First-principles data

## H3PO4-mediated Si–N bond cleavage in the Si(NH2)2(OH)-NHSiH3 cluster model of SiN_x in water, 1 further explicit water, etchant at 1 mol/L, an alternative to the lowest path found, associative path
ωB97M-V/C-PCM//B3LYP-D4 results
remark: this method missed its lab check; the vibrations don't confirm a saddle; ωB97M-V's Si-N barriers are far below those from measured etch rates
Gibbs free energy barrier at 25 °C (largest rise from the reactants or any preceding minimum): 36.9 kJ/mol

## aqueous oxidation of the Si-Sb bond of SiH2(OH)-SbH2 (a cluster model of antimony-doped silicon) by H2O2 with F⁻, 3 further explicit waters, etchant at 1 mol/L, its parts already together, multistep oxidation
r²SCAN-D4/SMD//B3LYP-D4 results
remark: this method missed its lab check
Gibbs free energy barrier at 25 °C (largest rise from the reactants or any preceding minimum): 56.6 kJ/mol
log10(k_Eyring/s⁻¹) per bond at 25 °C with 1 mol/L pre-associated etchant: 2.9

## the aqueous cleavage of the Si-H bond of Si(SiH3)F2-H (a cluster model of silicon) by water (helped by H3PO4), 3 further explicit waters, etchant at 1 mol/L, associative path
LC-ωPBE-D3(BJ)/SMD//B3LYP-D4 results
remark: this method missed its lab check
Gibbs free energy barrier at 25 °C (largest rise from the reactants or any preceding minimum): 69.3 kJ/mol
log10 of the pseudo-first-order Eyring rate constant per bond in s⁻¹ at 25 °C and 1 mol/L etchant: 0.6

## hydrolytic Si–H bond scission in Si(SiH3)F2–H promoted by the acid H3O⁺ in aqueous solution (silicon cluster model), 3 further explicit waters, etchant at 1 mol/L, associative path
r²SCAN-D4/SMD//B3LYP-D4 results
remark: this method missed its lab check; probably too high, as the hydronium must stay beside the bond
Gibbs free energy barrier at 25 °C (largest rise from the reactants or any preceding minimum): 77.8 kJ/mol
log10 of the pseudo-first-order Eyring rate constant per bond in s⁻¹ at 25 °C and 1 mol/L etchant: -0.8

## cleavage of the Ti–O bond by aqueous OH⁻ in the Ti(OH)3-OTi(OH)3 cluster model of TiO2, 4 further explicit waters, etchant at 1 mol/L, hydrolysis
ωB97M-V/C-PCM//B3LYP-D4 results
remark: this method missed its lab check; the metal has fewer neighbors than in many solids, so may react far more easily than its film; the metal may hold too few waters; ωB97M-V's barriers on metals are below measured ones; forms with a further bridge, which can be much lower, were left out
Gibbs free energy barrier at 25 °C (largest rise from the reactants or any preceding minimum): 37.0 kJ/mol
log10 of the pseudo-first-order Eyring rate constant per bond in s⁻¹ at 25 °C and 1 mol/L etchant: 6.3

## Si–N acid hydrolysis with H3O⁺(aq) at SiF2-NH in cyclo-SiF2NH(SiH2NH) (Si3N4 cluster model), 3 further explicit waters, etchant at 1 mol/L, an alternative to the lowest path found, associative path
DLPNO-CCSD(T)/CBS//B3LYP-D4 plus ωB97M-V/SMD solvation results
remark: this method missed its lab check; the vibrations don't confirm a saddle; ωB97M-V's Si-N barriers are far below those from measured etch rates
Gibbs free energy barrier at 25 °C (largest rise from the reactants or any preceding minimum): 41.4 kJ/mol

## Ge(OH)3-OSiH3 + HF2⁻ reaction (aqueous, Ge-O cleavage, SiGe oxide cluster model), no further explicit waters, etchant at 1 mol/L, associative path
r²SCAN-D4/SMD//B3LYP-D4 results
remark: this method missed its lab check; with so few waters the barrier may be far off
Gibbs free energy barrier at 25 °C (largest rise from the reactants or any preceding minimum): 27.5 kJ/mol
log10 of the pseudo-first-order Eyring rate constant per bond in s⁻¹ at 25 °C and 1 mol/L etchant: 8.0

## aqueous HF-assisted H2O2 oxidation of the Ge-H bond of GeH2(SiH3)-H, a cluster model for SiGe, 3 further explicit waters, etchant at 1 mol/L, its parts already together, one-step oxidation
PBE0-D3(BJ)/SMD//B3LYP-D4 results
remark: this method missed its lab check; B3LYP-D4 and ωB97M-V disagree, so the saddle may be misplaced; ωB97M-V's barriers for Ge and SiGe are far above those from measured etch rates
Gibbs free energy barrier at 25 °C (largest rise from the reactants or any preceding minimum): 120.7 kJ/mol
log10(k_Eyring/s⁻¹) per bond at 25 °C with 1 mol/L pre-associated etchant: -8.4

## Si–N bond cleavage in Si(CH3)(OH)2-NHSiH3 (SiCN cluster model) by HF2⁻ and NH4⁺ in aqueous solution, 3 further explicit waters, etchant at 1 mol/L, its parts already together, an alternative to the lowest path found, associative path
r²SCAN-D4/SMD//B3LYP-D4 results
remark: this method missed its lab check; ωB97M-V's Si-N barriers are far below those from measured etch rates
Gibbs free energy barrier at 25 °C (largest rise from the reactants or any preceding minimum): 60.0 kJ/mol

## aqueous cleavage of the Si-Si bond of Si(OH)3-SiH2BH3⁻ (a cluster model of boron-doped silicon) by water, 3 further explicit waters, in pure water, associative path
ωB97M-V/SMD//B3LYP-D4 results
remark: this method missed its lab check
Gibbs free energy barrier at 25 °C (largest rise from the reactants or any preceding minimum): 159.7 kJ/mol
decadic logarithm of the Eyring–Polanyi rate per bond in s⁻¹ at 25 °C in neat water: -15.2

## the aqueous cleavage of the Ge-O bond of Ge(GeH3)2(OH)-OGeH3 (a cluster model of germanium's native oxide) by HCl, 3 further explicit waters, etchant at 1 mol/L, its parts already together, associative path
PBE0-D3(BJ)/SMD//B3LYP-D4 results
remark: this method missed its lab check
Gibbs free energy barrier at 25 °C (largest rise from the reactants or any preceding minimum): 19.9 kJ/mol
log10(k_Eyring/s⁻¹) per bond at 25 °C with 1 mol/L pre-associated etchant: 9.3

## cleavage of the Si–O bond in the Hf silicate model cluster SiF3-OHf(OH)3 by aqueous OH⁻, 3 further explicit waters, etchant at 1 mol/L, associative path
r²SCAN-D4/SMD//B3LYP-D4 results
remark: this method missed its lab check; the metal has fewer neighbors than in many solids, so may react far more easily than its film; the metal may hold too few waters; forms with a further bridge, which can be much lower, were left out
Gibbs free energy barrier at 25 °C (largest rise from the reactants or any preceding minimum): 42.7 kJ/mol
log10 of the pseudo-first-order Eyring rate constant per bond in s⁻¹ at 25 °C and 1 mol/L etchant: 5.3

## breaking of the germanium-oxygen (Ge-O) bond of the GeO2 model cluster Ge(OH)3-OGe(OH)3 by ethanedioic acid in water, 3 further explicit waters, etchant at 1 mol/L, an alternative to the lowest path found, associative path
ωB97M-V/SMD//B3LYP-D4 results
remark: this method missed its lab check
Gibbs free energy barrier at 25 °C (largest rise from the reactants or any preceding minimum): 54.0 kJ/mol

## Ge–Ge oxidation by H2SO5(aq) in the Ge(GeH3)(OH)2-GeH3 cluster model of Ge, 3 further explicit waters, etchant at 1 mol/L, its parts already together, multistep oxidation
ωB97M-V/SMD//B3LYP-D4 results
remark: this method missed its lab check; probably too high, as this functional overestimates saddles with a long O-O bond; ωB97M-V's barriers for Ge and SiGe are far above those from measured etch rates
Gibbs free energy barrier at 25 °C (largest rise from the reactants or any preceding minimum): 103.5 kJ/mol
log10(k_Eyring/s⁻¹) per bond at 25 °C with 1 mol/L pre-associated etchant: -5.3

## aqueous cleavage of the Si-Si bond of SiHF-Si on an edge of a ten-atom cage cut from silicon and capped with H, as on a (100) face (a cluster model of silicon) by acid hydrolysis with H3O⁺, 3 further explicit waters, etchant at 1 mol/L, an alternative to the lowest path found, direct path with no adduct
ωB97M-V/SMD//B3LYP-D4 results
remark: this method missed its lab check; probably too high, as the hydronium must stay beside the bond
Gibbs free energy barrier at 25 °C (largest rise from the reactants or any preceding minimum): 150.2 kJ/mol

## the aqueous cleavage of the Ti-O bond of Ti(OH)3-OTi(OH)3 (a cluster model of TiO2) by HF with H3O⁺, 3 further explicit waters, etchant at 1 mol/L, its parts already together, a path on which the metal first binds the new group
LC-ωPBE-D3(BJ)/SMD//B3LYP-D4 results
remark: this method missed its lab check; rough, as its top isn't a saddle; the metal has fewer neighbors than in many solids, so may react far more easily than its film; the metal may hold too few waters; ωB97M-V's barriers on metals are below measured ones; forms with a further bridge, which can be much lower, were left out
Gibbs free energy barrier at 25 °C (largest rise from the reactants or any preceding minimum): 42.1 kJ/mol
log10(k_Eyring/s⁻¹) per bond at 25 °C with 1 mol/L pre-associated etchant: 5.4

## the aqueous oxidation of the Si-H bond of SiF3-H by peracetic acid with HF, 3 further explicit waters, etchant at 1 mol/L, its parts already together, an alternative to the lowest path found, multistep oxidation
ωB97M-V/SMD//B3LYP-D4 results
remark: this method missed its lab check; probably too high, as this functional overestimates saddles with a long O-O bond
Gibbs free energy barrier at 25 °C (largest rise from the reactants or any preceding minimum): 79.8 kJ/mol

## oxidation of the Ge-Ge bond in the Ge(GeH3)2(OH)-GeH3 cluster (a model for germanium) by H2O2 in the presence of HCl in aqueous medium, 3 further explicit waters, etchant at 1 mol/L, its parts already together, one-step oxidation
LC-ωPBE-D3(BJ)/SMD//B3LYP-D4 results
remark: this method missed its lab check; ωB97M-V's barriers for Ge and SiGe are far above those from measured etch rates
Gibbs free energy barrier at 25 °C (largest rise from the reactants or any preceding minimum): 144.0 kJ/mol
log10(k_Eyring/s⁻¹) per bond at 25 °C with 1 mol/L pre-associated etchant: -12.4

## the aqueous cleavage of the Si-O bond of SiF-O at a corner of the cage Si4O6, whose other corners bear H (a cluster model of SiO2) by F⁻, 3 further explicit waters, etchant at 1 mol/L, associative path
ωB97M-V/C-PCM//B3LYP-D4 results
remark: this method missed its lab check
Gibbs free energy barrier at 25 °C (largest rise from the reactants or any preceding minimum): 40.1 kJ/mol
log10 of the pseudo-first-order Eyring rate constant per bond in s⁻¹ at 25 °C and 1 mol/L etchant: 5.8

## Si nitride Si-N bond cleavage by OH⁻ (Si(OH)3-NHSi(NH2)3 cluster, aqueous phase), 3 further explicit waters, etchant at 1 mol/L, an alternative to the lowest path found, associative path
ωB97M-V/SMD//B3LYP-D4 results
remark: this method missed its lab check; ωB97M-V's Si-N barriers are far below those from measured etch rates
Gibbs free energy barrier at 25 °C (largest rise from the reactants or any preceding minimum): 55.3 kJ/mol

## the aqueous cleavage of the Si-Ge bond of SiH2(GeH3)-GeH3 (a cluster model of SiGe) by water, no further explicit waters, etchant at 1 mol/L, direct path with no adduct
DLPNO-CCSD(T)/CBS//B3LYP-D4 plus ωB97M-V/SMD solvation results
remark: this method missed its lab check; ωB97M-V's barriers for Ge and SiGe are far above those from measured etch rates
Gibbs free energy barrier at 25 °C (largest rise from the reactants or any preceding minimum): 171.9 kJ/mol
decadic logarithm of the Eyring–Polanyi rate per bond in s⁻¹ at 25 °C in neat water: -17.3

## neutral Si–N hydrolysis of SiF3-NHSiH3 (Si3N4 cluster model) in water, 2 further explicit waters, in pure water, an alternative to the lowest path found, associative path
DLPNO-CCSD(T)/CBS//B3LYP-D4 plus ωB97M-V/SMD solvation results
remark: this method missed its lab check; rough, as a constrained structure stands in for a saddle; ωB97M-V's Si-N barriers are far below those from measured etch rates
Gibbs free energy barrier at 25 °C (largest rise from the reactants or any preceding minimum): 60.9 kJ/mol

## the aqueous cleavage of the Si-H bond of Si-H on the dimer of a nine-atom cage cut from Si(100) and capped with H (a cluster model of silicon) by NH2O⁻, 3 further explicit waters, etchant at 1 mol/L, associative path
ωB97M-V/SMD//B3LYP-D4 results
remark: this method missed its lab check
Gibbs free energy barrier at 25 °C (largest rise from the reactants or any preceding minimum): 75.1 kJ/mol
log10 of the pseudo-first-order Eyring rate constant per bond in s⁻¹ at 25 °C and 1 mol/L etchant: -0.4
Eyring log(k_2/M⁻¹ s⁻¹) per bond at 25 °C and infinite dilution: -0.4

## Si–Si bond rupture in aqueous medium with NH2O⁻ as the etching species (silicon represented by the cluster SiF3–SiH3), 3 further explicit waters, etchant at 1 mol/L, associative path
ωB97M-V/SMD//B3LYP-D4 results
remark: this method missed its lab check
Gibbs free energy barrier at 25 °C (largest rise from the reactants or any preceding minimum): 44.0 kJ/mol
log10 of the pseudo-first-order Eyring rate constant per bond in s⁻¹ at 25 °C and 1 mol/L etchant: 5.1